{"formula": "Ba1 Br5 Pd1", "sg": "C2/c", "xc": "r2SCAN+rVV10", "field gradient Vzz (Ba) [×10²¹ V/m²]": -5.78, "field gradient's asymmetry (Ba)": 0.88, "quadrupole coupling size (Ba) [MHz]": 33.0, "highest NQR line (Ba) [MHz]": 18.5}
{"formula": "LaPt3Si2", "sg": "C2/m", "xc": "DFT (r2SCAN)", "field gradient Vzz (La) [×10²¹ V/m²]": -5.88, "field gradient's asymmetry (La)": 0.06, "quadrupole coupling size (La) [MHz]": 29.3, "highest NQR line (La) [MHz]": 6.28}
{"formula": "C5H6N2OS", "sg": "P21/c", "xc": "r2SCAN+rVV10", "field gradient Vzz (O) [×10²¹ V/m²]": -14.2, "field gradient's asymmetry (O)": 0.42, "quadrupole coupling size (O) [MHz]": 8.77, "highest NQR line (O) [MHz]": 2.55, "field gradient Vzz (S) [×10²¹ V/m²]": 20.7, "field gradient's asymmetry (S)": 0.68}
{"formula": "Y3MgCo2", "sg": "P4/mmm", "xc": "DFT (r2SCAN)", "field gradient Vzz (Mg) [×10²¹ V/m²]": -0.85, "field gradient's asymmetry (Mg)": 0.00, "quadrupole coupling size (Mg) [MHz]": 4.08, "highest NQR line (Mg) [MHz]": 1.22, "field gradient Vzz (Co) [×10²¹ V/m²]": 0.55, "field gradient's asymmetry (Co)": 0.00}
{"formula": "Ag2 Br6 Cr1", "sg": "P-1", "xc": "r2SCAN+U+rVV10", "field gradient Vzz (Ag) [×10²¹ V/m²]": -2.70, "field gradient's asymmetry (Ag)": 0.48, "field gradient Vzz (Cr) [×10²¹ V/m²]": 1.42, "field gradient's asymmetry (Cr)": 0.12, "quadrupole coupling size (Cr) [MHz]": 5.15, "highest NQR line (Cr) [MHz]": 2.58}
{"formula": "SrReO4Cl", "sg": "C2/m", "xc": "DFT (r2SCAN)", "field gradient Vzz (Sr) [×10²¹ V/m²]": -2.85, "field gradient's asymmetry (Sr)": 0.34, "quadrupole coupling size (Sr) [MHz]": 21.0, "highest NQR line (Sr) [MHz]": 3.47, "field gradient Vzz (Re) [×10²¹ V/m²]": -6.26, "field gradient's asymmetry (Re)": 0.68}
{"formula": "Au2 Hg1 Se2", "sg": "C2/m", "xc": "r2SCAN+rVV10", "field gradient Vzz (Se) [×10²¹ V/m²]": 15.8, "field gradient's asymmetry (Se)": 0.77}
{"formula": "In2CrTe4", "sg": "P-3m1", "xc": "r2SCAN+rVV10", "field gradient Vzz (In) [×10²¹ V/m²]": -6.89, "field gradient's asymmetry (In)": 0.00, "quadrupole coupling size (In) [MHz]": 129, "highest NQR line (In) [MHz]": 21.4, "field gradient Vzz (Cr) [×10²¹ V/m²]": 0.28, "field gradient's asymmetry (Cr)": 0.00}
{"formula": "Ca8IrBi2", "sg": "C2/m", "xc": "DFT (r2SCAN)", "field gradient Vzz (Bi) [×10²¹ V/m²]": 12.2, "field gradient's asymmetry (Bi)": 0.27, "quadrupole coupling size (Bi) [MHz]": 125, "highest NQR line (Bi) [MHz]": 20.7}
{"formula": "Ba2 Cu3 O6 Sc1", "sg": "P4/mmm", "xc": "r2SCAN+U", "field gradient Vzz (Ba) [×10²¹ V/m²]": 14.4, "field gradient's asymmetry (Ba)": 0.00, "quadrupole coupling size (Ba) [MHz]": 82.1, "highest NQR line (Ba) [MHz]": 41.0, "field gradient Vzz (Sc) [×10²¹ V/m²]": 0.22, "field gradient's asymmetry (Sc)": 0.00}
{"formula": "Ag2 Ir3 O8", "sg": "C2/m", "xc": "DFT (r2SCAN)", "field gradient Vzz (Ag) [×10²¹ V/m²]": -4.87, "field gradient's asymmetry (Ag)": 0.33}
{"formula": "Al1 Ga1 La1", "sg": "Pnma", "xc": "DFT (r2SCAN)", "field gradient Vzz (La) [×10²¹ V/m²]": -3.66, "field gradient's asymmetry (La)": 0.90, "quadrupole coupling size (La) [MHz]": 18.2, "highest NQR line (La) [MHz]": 3.57, "field gradient Vzz (Ga) [×10²¹ V/m²]": 5.61, "field gradient's asymmetry (Ga)": 0.28}
{"formula": "Ca5 Ga1 Mg2 Zn2", "sg": "P4/mbm", "xc": "DFT (r2SCAN)", "field gradient Vzz (Mg) [×10²¹ V/m²]": -0.59, "field gradient's asymmetry (Mg)": 0.46, "quadrupole coupling size (Mg) [MHz]": 2.82, "highest NQR line (Mg) [MHz]": 0.814, "field gradient Vzz (Zn) [×10²¹ V/m²]": -1.91, "field gradient's asymmetry (Zn)": 0.84}
{"formula": "Hf1 Nb1 Si2", "sg": "Pmc21", "xc": "DFT (r2SCAN)", "field gradient Vzz (Hf) [×10²¹ V/m²]": -4.86, "field gradient's asymmetry (Hf)": 0.90, "quadrupole coupling size (Hf) [MHz]": 396, "highest NQR line (Hf) [MHz]": 77.5, "field gradient Vzz (Nb) [×10²¹ V/m²]": -3.72, "field gradient's asymmetry (Nb)": 0.62}
{"formula": "Au1 Sc1 Sr1 Te3", "sg": "Pnma", "xc": "r2SCAN+rVV10", "field gradient Vzz (Sr) [×10²¹ V/m²]": 0.73, "field gradient's asymmetry (Sr)": 0.38, "quadrupole coupling size (Sr) [MHz]": 5.41, "highest NQR line (Sr) [MHz]": 0.892, "field gradient Vzz (Sc) [×10²¹ V/m²]": 1.56, "field gradient's asymmetry (Sc)": 0.19}
{"formula": "In3 Pd1 Si2 Y3", "sg": "P-62m", "xc": "DFT (r2SCAN)", "field gradient Vzz (In) [×10²¹ V/m²]": -10.0, "field gradient's asymmetry (In)": 0.01, "quadrupole coupling size (In) [MHz]": 187, "highest NQR line (In) [MHz]": 31.1, "field gradient Vzz (Si) [×10²¹ V/m²]": -3.96, "field gradient's asymmetry (Si)": 0.00}